Simulation summary

compound & space group & case & functional & remark & result \\
\hline
SnSi5C6 & R3 & - & DFT-PBEsol & - & lattice constant a 5.466 Å; lattice constant c 15.53 Å \\
WMoSe3Te & P3m1 & Fe substituting for Mo (next to 6 Se), 1 in 6 & rev-vdW-DF2 & - & theoretical gap between filled and empty levels 0.000 eV \\
2H-LiNbS₂ & P6₃/mmc & (112̄0) surface plane, d_slab = 8.4 Å & DFT-PBEsol & doubtful: it includes the strain energy of another functional's geometry & surface energy 1.7 J/m² \\
TiCu₂ & Cmcm & - & DFT-r2SCAN & - & lattice constant a 7.934 Å; lattice constant b 4.526 Å; lattice constant c 4.382 Å; density 7.386 g/cm³; mean distance to the nearest neighbour 2.564 Å; shortest distance between two atoms 2.561 Å \\